When SiH₄ on Cu(111) is calculated with rev-vdW-DF2 (remark: this method missed its lab check on binding energies), the G_ads (harmonic), 10 Pa, 200 °C is 0.78 eV, the G_ads (harmonic), 10 Pa, 300 °C is 1.00 eV and the G_ads (harmonic), 10 Pa, 400 °C is 1.22 eV.

We ran r2SCAN+rVV10 on the reaction Hf-O + H2 → Hf-H + H-O of one molecule with one Hf-O bond in amorphous-phase HfSiO₄ (local geometry of one bond selected for a low transition state: length 2.1 Å, Hf–O–Hf angles involving it 97° and 108°, 5 O nearest neighbours at the attacked Hf, 3 Hf at the leaving O) (remark: barely checked against measurements; a learned potential made the glass; probably about 0.2 eV too low, to judge by coupled cluster on molecules; the search is unsure in glasses with a metal; the attacked bond doesn't fully break) and found that its saddle-point energy (isolated molecule + pristine glass taken as zero) is 0.95 eV and its reaction barrier measured from the molecule's most stable state beside the bond is 1.01 eV.